AlCoFe7Nb3 in P3m1, trigonal, neutral Al-on-Fe antisite defect (AlFe) (next to 6 Fe), 36-atom cell; DFT (r2SCAN) (remark: not the ground state); mean outward shift of the defect site's first shell of neighbours: 0.035 Å; largest shift of a host atom: 0.038 Å
Ga4In4SSe7 in Cm, monoclinic, neutral In vacancy (VIn) (site 2 of 4), 48-atom cell; r2SCAN+D3(BJ); mean outward shift of the defect site's first shell of neighbours: -0.413 Å; largest shift of a host atom: 1.723 Å
Sc2LaNO2 in P-3m1, trigonal, neutral Sc vacancy (VSc), 24-atom cell; DFT (r2SCAN); mean outward shift of the defect site's first shell of neighbours: 0.172 Å; largest shift of a host atom: 0.212 Å
Bi3Pd12Pt in P4/mmm, tetragonal, neutral Pd vacancy (VPd) (site 1 of 5), 32-atom cell; DFT (r2SCAN); mean outward shift of the defect site's first shell of neighbours: -0.068 Å; largest shift of a host atom: 0.107 Å
Al2Mo5Ti in P-4m2, tetragonal, neutral Ti-on-Al antisite defect (TiAl), 32-atom cell; DFT (r2SCAN); mean outward shift of the defect site's first shell of neighbours: 0.011 Å; largest shift of a host atom: 0.029 Å
PdSe in R3m, rhombohedral, neutral Se vacancy (VSe), 30-atom cell; DFT (r2SCAN); mean outward shift of the defect site's first shell of neighbours: -0.034 Å; largest shift of a host atom: 0.185 Å
RhMg2Si in P63/mmc, hexagonal, neutral Rh vacancy (VRh), 32-atom cell; DFT (r2SCAN); mean outward shift of the defect site's first shell of neighbours: 0.100 Å; largest shift of a host atom: 0.100 Å
VTi2ZrN4 in F222, orthorhombic, neutral vanadium vacancy (Vac_V), 32-atom cell; DFT (r2SCAN); mean outward shift of the defect site's first shell of neighbours: 0.102 Å; largest shift of a host atom: 0.119 Å
Al8AgY2 in P4/mmm, tetragonal, neutral Ag-on-Al antisite defect (AgAl) (site 3 of 3), 33-atom cell; DFT (r2SCAN); mean outward shift of the defect site's first shell of neighbours: 0.006 Å; largest shift of a host atom: 0.104 Å
AlGa4In3As8 in Cm, monoclinic, neutral In vacancy (VIn) (site 2 of 3), 32-atom cell; DFT (r2SCAN); mean outward shift of the defect site's first shell of neighbours: -0.219 Å; largest shift of a host atom: 0.333 Å
CoRh4 in I4/m, tetragonal, neutral Co-on-Rh antisite defect (CoRh), 30-atom cell; DFT (PBEsol); mean outward shift of the defect site's first shell of neighbours: -0.027 Å; largest shift of a host atom: 0.040 Å
ZrPt3S2Se6 in P3m1, neutral Pt vacancy (site 2 of 3), 36-atom cell; r2SCAN+D3(BJ); mean outward shift of the defect site's first shell of neighbours: 0.141 Å; largest shift of a host atom: 0.380 Å
Zn2PdTi in F-43m, cubic, neutral Zn vacancy (VZn) (next to 4 Pd and 4 Zn), 32-atom cell; DFT (r2SCAN); mean outward shift of the defect site's first shell of neighbours: -0.110 Å; largest shift of a host atom: 0.115 Å
Zn8SeTe7 in Cm, neutral Zn vacancy (site 2 of 6), 32-atom cell; DFT (r2SCAN); mean outward shift of the defect site's first shell of neighbours: -0.114 Å; largest shift of a host atom: 0.207 Å
ordered In0.5Ga0.5Sb in Pm, monoclinic, neutral Sb vacancy (VSb) (site 1 of 6), 24-atom cell; DFT (r2SCAN) (remark: doubtful: the k-mesh, or the interpolation on it, may be too coarse); mean outward shift of the defect site's first shell of neighbours: -0.247 Å; largest shift of a host atom: 1.114 Å
InGa3Al3As7 in R3m, neutral Al-on-As antisite (site 3 of 7), 42-atom cell; DFT (r2SCAN); mean outward shift of the defect site's first shell of neighbours: 0.044 Å; largest shift of a host atom: 0.115 Å
Sc4IrAl3 in Pmmm, neutral Sc-on-Al antisite (next to 6 Al and 8 Sc), 32-atom cell; DFT (r2SCAN); mean outward shift of the defect site's first shell of neighbours: -0.005 Å; largest shift of a host atom: 0.170 Å
AlPtMo6 in P-4m2, tetragonal, neutral Mo-on-Pt antisite defect (MoPt), 32-atom cell; DFT (r2SCAN); mean outward shift of the defect site's first shell of neighbours: -0.001 Å; largest shift of a host atom: 0.035 Å
Pt3CrY2Si4 in P-4m2, tetragonal, neutral Y-on-Pt antisite defect (YPt) (4-fold site), 30-atom cell; DFT (r2SCAN); mean outward shift of the defect site's first shell of neighbours: 0.213 Å; largest shift of a host atom: 0.216 Å
Ni2PdGe4 in R-3m, rhombohedral, neutral Ge vacancy (VGe) (6-fold site), 28-atom cell; DFT (r2SCAN); mean outward shift of the defect site's first shell of neighbours: 0.063 Å; largest shift of a host atom: 0.099 Å
GaInB2As4 in P1, triclinic, neutral Ga-on-As antisite defect (GaAs) (next to 3 B), 32-atom cell; DFT (r2SCAN); mean outward shift of the defect site's first shell of neighbours: 0.060 Å; largest shift of a host atom: 0.136 Å
Al12Mo2NbTi in I4/mmm, tetragonal, neutral Nb-on-Al antisite defect (NbAl) (next to 8 Al, 2 Mo, 1 Nb and 1 Ti), 32-atom cell; DFT (r2SCAN); mean outward shift of the defect site's first shell of neighbours: 0.013 Å; largest shift of a host atom: 0.148 Å
Sc3HfCu2 in P4/mmm, neutral Sc-on-Hf antisite, 24-atom cell; DFT (r2SCAN); mean outward shift of the defect site's first shell of neighbours: 0.015 Å; largest shift of a host atom: 0.023 Å
SrRhZnIn in R3m, neutral In-on-Rh antisite, 32-atom cell; DFT (r2SCAN); mean outward shift of the defect site's first shell of neighbours: 0.089 Å; largest shift of a host atom: 0.128 Å